First-principles data

| crystal | system | method | distance between Be and I [Å] |
|---|---|---|---|
| gaseous BeI | name: beryllium monoiodide | ωB97X-D3(BJ) | 2.184 |